DFT results

Formula & Symmetry & System & Functional & Remark & Binding energy to the dislocation (positive = attractive) for a mid-gap Fermi level, charge state +1 at the core and +3 in the bulk [eV] \\
\hline
cubic SiC & F-43m, no. 216 & interstitial Al at the Si core of the Lomer edge dislocation, Burgers vector 1/2⟨110⟩, line along ⟨110⟩, glide plane (001), core structure: 5/7 ring, one defect per 12.3 Å of line & dielectric-dependent r2SCAN hybrid on r2SCAN geometries & the same calculation in r2SCAN missed its lab check in Si; the crystal between the cell's cores is strongly sheared & 3.27 \\